Calculated properties

According to r2SCAN, orthorhombic La<sub>2</sub>WO<sub>6</sub> (P2<sub>1</sub>2<sub>1</sub>2<sub>1</sub>) has a mean longitudinal polar phonon of 66 meV. At the r2SCAN level, paraelectric hexagonal YGaO<sub>3</sub> shows a mean longitudinal polar phonon of 64 meV. According to r2SCAN, monoclinic Pr<sub>3</sub>Si<sub>2</sub>S<sub>8</sub>I (C2/c) has a mean longitudinal polar phonon of 27 meV. At the r2SCAN level, Ca4HfN4 (P-1) shows a mean longitudinal polar phonon of 61 meV.